Calculated properties

[r²SCAN] Bi4MgO8 (space group P1) (remark: signs depend on the cell's orientation): 62 component of the linear electro-optic tensor r = -2.41 pm/V, 41 component of the linear electro-optic tensor r = -1.99 pm/V, 52 component of the linear electro-optic tensor r = -1.61 pm/V, 21 component of the linear electro-optic tensor r = 1.45 pm/V, 53 component of the linear electro-optic tensor r = -1.31 pm/V, 12 component of the linear electro-optic tensor r = -1.24 pm/V
[r²SCAN] ordered AgTe0.5S1.5 (space group Cc) (remark: signs depend on the cell's orientation): 42 component of the linear electro-optic tensor r = 1.53 pm/V, 51 component of the linear electro-optic tensor r = 1.43 pm/V, 13 component of the linear electro-optic tensor r = 0.72 pm/V, 23 component of the linear electro-optic tensor r = 0.65 pm/V
[r2SCAN and r2SCAN+rVV10] As1 Mg1 P1 Sn1 (space group Cc) (remark: signs depend on the cell's orientation): 11 component of the linear electro-optic tensor r = -0.43 pm/V, 31 component of the linear electro-optic tensor r = 0.41 pm/V, 62 component of the linear electro-optic tensor r = 0.37 pm/V, 33 component of the linear electro-optic tensor r = -0.09 pm/V
[r2SCAN and r2SCAN+rVV10] In1 Sc1 Se3 (space group Cmc21) (remark: signs depend on the cell's orientation): 13 component of the linear electro-optic tensor r = 2.02 pm/V, 23 component of the linear electro-optic tensor r = 1.62 pm/V, 33 component of the linear electro-optic tensor r = 1.62 pm/V, 42 component of the linear electro-optic tensor r = 0.47 pm/V, 51 component of the linear electro-optic tensor r = 0.12 pm/V
[r²SCAN] BaMgF4 (space group Cmc21) (remark: signs depend on the cell's orientation): 33 component of the linear electro-optic tensor r = -0.93 pm/V, 42 component of the linear electro-optic tensor r = 0.71 pm/V, 13 component of the linear electro-optic tensor r = -0.56 pm/V, 51 component of the linear electro-optic tensor r = 0.26 pm/V, 23 component of the linear electro-optic tensor r = -0.26 pm/V
[r²SCAN] orthorhombic barium germanate (remark: signs depend on the cell's orientation): 63 component of the linear electro-optic tensor r = 0.98 pm/V, 52 component of the linear electro-optic tensor r = 0.48 pm/V, 41 component of the linear electro-optic tensor r = 0.36 pm/V
[r²SCAN] shortite Na2Ca2(CO3)3 (remark: signs depend on the cell's orientation): 33 component of the linear electro-optic tensor r = 2.98 pm/V, 13 component of the linear electro-optic tensor r = -1.16 pm/V, 51 component of the linear electro-optic tensor r = -1.10 pm/V, 42 component of the linear electro-optic tensor r = -0.22 pm/V, 23 component of the linear electro-optic tensor r = -0.17 pm/V
[r²SCAN] O4 Pr4 Se3 (space group Amm2) (remark: signs depend on the cell's orientation): 51 component of the linear electro-optic tensor r = 7.14 pm/V, 13 component of the linear electro-optic tensor r = 7.06 pm/V, 33 component of the linear electro-optic tensor r = 1.14 pm/V, 23 component of the linear electro-optic tensor r = -0.09 pm/V, 42 component of the linear electro-optic tensor r = 0.08 pm/V
[r²SCAN] Cl4 H2 O2 Rb2 Se1 (space group Cmc21) (remark: signs depend on the cell's orientation): 51 component of the linear electro-optic tensor r = 5.39 pm/V, 42 component of the linear electro-optic tensor r = 3.91 pm/V, 33 component of the linear electro-optic tensor r = -1.10 pm/V, 23 component of the linear electro-optic tensor r = -0.29 pm/V, 13 component of the linear electro-optic tensor r = 0.09 pm/V
[r²SCAN] Ca1 La4 O13 Si3 (space group P63) (remark: signs depend on the cell's orientation): 33 component of the linear electro-optic tensor r = 1.35 pm/V, 13 component of the linear electro-optic tensor r = -0.98 pm/V, 41 component of the linear electro-optic tensor r = -0.56 pm/V, 51 component of the linear electro-optic tensor r = -0.13 pm/V
[r²SCAN] aluminium titanate (space group Cmc21) (remark: signs depend on the cell's orientation): 51 component of the linear electro-optic tensor r = -2.75 pm/V, 33 component of the linear electro-optic tensor r = -2.52 pm/V, 42 component of the linear electro-optic tensor r = -1.14 pm/V, 13 component of the linear electro-optic tensor r = -0.57 pm/V, 23 component of the linear electro-optic tensor r = -0.57 pm/V
[r²SCAN] ordered Ba0.75Sr0.25Si2O2N2 (space group P1) (remark: signs depend on the cell's orientation): 23 component of the linear electro-optic tensor r = -0.16 pm/V, 11 component of the linear electro-optic tensor r = 0.15 pm/V, 42 component of the linear electro-optic tensor r = -0.12 pm/V, 22 component of the linear electro-optic tensor r = 0.09 pm/V, 63 component of the linear electro-optic tensor r = -0.08 pm/V, 52 component of the linear electro-optic tensor r = 0.06 pm/V
[r²SCAN] B1 K1 Mg1 O3 (space group P213) (remark: signs depend on the cell's orientation): 41 component of the linear electro-optic tensor r = -0.09 pm/V
[r2SCAN and r2SCAN+rVV10] Al1 In1 Te4 Zn1 (space group I-4) (remark: signs depend on the cell's orientation): 41 component of the linear electro-optic tensor r = 4.85 pm/V, 63 component of the linear electro-optic tensor r = 4.34 pm/V, 51 component of the linear electro-optic tensor r = 0.22 pm/V, 13 component of the linear electro-optic tensor r = 0.14 pm/V
[r²SCAN] Zn5In2S8 (space group I-4m2) (remark: signs depend on the cell's orientation): 13 component of the linear electro-optic tensor r = -3.30 pm/V, 51 component of the linear electro-optic tensor r = -2.83 pm/V
[r2SCAN and r2SCAN+rVV10] ordered W0.5Mo0.5S2 (space group Cmm2) (remark: signs depend on the cell's orientation): 13 component of the linear electro-optic tensor r = -0.38 pm/V, 51 component of the linear electro-optic tensor r = -0.38 pm/V, 33 component of the linear electro-optic tensor r = 0.32 pm/V, 23 component of the linear electro-optic tensor r = 0.31 pm/V, 42 component of the linear electro-optic tensor r = 0.11 pm/V
[r²SCAN] Be1 Cd1 Se2 (space group Pmn21) (remark: signs depend on the cell's orientation): 23 component of the linear electro-optic tensor r = -1.93 pm/V, 42 component of the linear electro-optic tensor r = -1.82 pm/V, 51 component of the linear electro-optic tensor r = 1.36 pm/V, 13 component of the linear electro-optic tensor r = 1.09 pm/V, 33 component of the linear electro-optic tensor r = -0.48 pm/V
[r²SCAN] wurtz-stannite Li2CdSnS4 (remark: signs depend on the cell's orientation): 33 component of the linear electro-optic tensor r = 2.27 pm/V, 23 component of the linear electro-optic tensor r = -1.66 pm/V, 51 component of the linear electro-optic tensor r = -1.20 pm/V, 42 component of the linear electro-optic tensor r = -0.95 pm/V, 13 component of the linear electro-optic tensor r = -0.68 pm/V
[r²SCAN] Bi1 Cu1 Pt1 S3 (space group P212121) (remark: signs depend on the cell's orientation): 63 component of the linear electro-optic tensor r = 3.76 pm/V, 52 component of the linear electro-optic tensor r = 2.61 pm/V, 41 component of the linear electro-optic tensor r = 1.69 pm/V
[r2SCAN and r2SCAN+rVV10] Ag2 Ba1 S2 Se2 Si1 (space group C2) (remark: signs depend on the cell's orientation): 32 component of the linear electro-optic tensor r = -2.64 pm/V, 43 component of the linear electro-optic tensor r = -2.54 pm/V, 12 component of the linear electro-optic tensor r = 2.51 pm/V, 61 component of the linear electro-optic tensor r = 2.21 pm/V, 22 component of the linear electro-optic tensor r = 0.88 pm/V, 63 component of the linear electro-optic tensor r = -0.52 pm/V
[r²SCAN] ordered Ga0.25Al0.75N (space group Pm) (remark: signs depend on the cell's orientation): 11 component of the linear electro-optic tensor r = 1.79 pm/V, 31 component of the linear electro-optic tensor r = -0.67 pm/V, 21 component of the linear electro-optic tensor r = -0.65 pm/V, 62 component of the linear electro-optic tensor r = -0.42 pm/V, 53 component of the linear electro-optic tensor r = -0.42 pm/V, 23 component of the linear electro-optic tensor r = 0.19 pm/V
[r2SCAN and r2SCAN+rVV10] CaNb2F12 (space group C2) (remark: signs depend on the cell's orientation): 43 component of the linear electro-optic tensor r = 0.06 pm/V, 63 component of the linear electro-optic tensor r = -0.03 pm/V
[r2SCAN and r2SCAN+rVV10] AsOF3 (space group P1) (remark: signs depend on the cell's orientation): 11 component of the linear electro-optic tensor r = -2.59 pm/V, 22 component of the linear electro-optic tensor r = 1.47 pm/V, 51 component of the linear electro-optic tensor r = -1.09 pm/V, 33 component of the linear electro-optic tensor r = 0.95 pm/V, 31 component of the linear electro-optic tensor r = 0.82 pm/V, 13 component of the linear electro-optic tensor r = -0.74 pm/V
[r2SCAN and r2SCAN+rVV10] half-Heusler ThRhSb (remark: signs depend on the cell's orientation): 41 component of the linear electro-optic tensor r = -0.83 pm/V